At the PBEsol level, TiNbN2 (I41/amd) shows an average DOS within approximately ±0.2 eV of the Fermi level of 0.448 states/eV per atom and an energy difference ΔE with respect to the C2/m phase of 0.32 meV per atom.

At the PBE level, NiZnSn8 (C222, no. 21) ((100) in-plane biaxial strain of +1.5%, no out-of-plane cell relaxation) shows an average DOS within approximately ±0.2 eV of the Fermi level of 0.508 states/eV per atom, a strain energy of 3.742 meV per atom and a mean biaxial stress (tension positive) of 1.548 GPa.